{"formula": "Fr2BiF6", "sg": "P-3m1, No. 164", "case": "(10-11) surface plane, 7.6 Å slab", "xc": "r²SCAN", "mean NN distance [Å]": 2.366, "slab thickness d between the centres of the outermost atoms [Å]": 6.462, "separation of the closest pair of atoms [Å]": 2.110}
{"formula": "TaRh3", "case": "(0001)-oriented slab, t ≈ 11 Å, outermost Rh atoms replaced with Cu", "xc": "GGA-PBEsol", "mean NN distance [Å]": 2.580, "thickness t measured between outermost atomic centres [Å]": 8.721, "substituent–host nearest-neighbor distance in the film [Å]": 2.624}